DFT results

1. ScSr₂SbO₆ (#14), Co at the Sc position (Co_Sc): r²SCAN with HSE06 band edges (remark: further charges may be stable) transition level ε(2+/4+) measured from the VBM 0.10 eV, transition level ε(+/2+) measured from the VBM 0.67 eV
2. BaO₄ (#15): HSE magnitude of the largest O magnetic moment within atomic spheres 0.34 μB
3. HgSrNa₂Br₆ (#146): r²SCAN+rVV10 size of the Hg NMR quadrupolar coupling CQ 13.9 MHz, frequency of the uppermost Hg NQR line 6.94 MHz
4. Fe₁₄MoSi (#65): r²SCAN + spin-orbit coupling mL(Mo) with spins along the c direction 0.018 μB, Mo orbital moment for magnetization along the b axis 0.002 μB
5. AlSe (#194), p-type transport: HSE06 + spin-orbit coupling Seebeck coefficient (1e+21 cm⁻³ doping, 600 K) 59 μV K⁻¹
6. Co2Rh9Ir (P4/mmm), 193Ir Mössbauer spectrum: r²SCAN quadrupole splitting ΔEQ of Ir -0.30 mm/s, Ir-site Vzz -1.97 ×10²¹ V/m², electric field gradient asymmetry η at the iridium nucleus 0.00
7. InLa₃O₆ (#36), Ni at the In position (Ni_In): r²SCAN with HSE06 band edges transition level ε(3-/2-) measured down from the CBM 0.07 eV
8. CdCuAgGeSe₄ (#82), Sb at the Ge position (Sb_Ge): HSE transition level ε(0/+) measured from the VBM 0.76 eV, transition level ε(0/+) measured down from the CBM 0.05 eV
9. ordered VSe₀.₅S₁.₅ (#12): r²SCAN Curie point 317 K
10. Ba4Al5 (P63/mmc): r²SCAN energy above hull (E_hull) 0.0 meV atom⁻¹, cohesive energy Ec 3.20 eV per atom, density of states at the Fermi level 0.40 per eV per atom, unenhanced Sommerfeld coefficient γ 8.46 mJ/(mol K²)
11. Cu2ZnHfS4 (I-42m): r²SCAN √⟨u²⟩ per Cartesian component for Cu at 0 K 0.056 Å, √⟨u²⟩ per Cartesian component for Zn at 0 K 0.050 Å, √⟨u²⟩ per Cartesian component for Hf at 0 K 0.036 Å, √⟨u²⟩ per Cartesian component for S at 0 K 0.052 Å
12. Ga₃IrSc₃Ge₂ (#189), 193Ir Mössbauer spectrum: r²SCAN quadrupole splitting ΔEQ of Ir 0.64 mm/s, Ir-site Vzz 4.13 ×10²¹ V/m², electric field gradient asymmetry η at the iridium nucleus 0.00
13. AlInCu (#129): r²SCAN energy above hull (E_hull) 61 meV atom⁻¹
14. GaAu₂Ca₅ (#140), 197Au Mössbauer spectrum: r²SCAN quadrupole splitting ΔEQ of Au -1.65 mm/s, Au-site Vzz -15.5 ×10²¹ V/m², electric field gradient asymmetry η at the gold nucleus 0.06
15. Rh₄Fe₃Si (#139): r²SCAN + spin-orbit coupling mL(Rh) with spins along the c direction 0.035 μB, rhodium orbital moment m_orb for S ∥ a 0.036 μB
16. Ca2B2O5 (P212121), electrons: r²SCAN + spin-orbit coupling maximum PF/τ at 300 K 3.2 ×10¹⁰ W/(m K² s), maximum PF/τ at 600 K 8.6 ×10¹⁰ W/(m K² s), maximum PF/τ at 900 K 15 ×10¹⁰ W/(m K² s)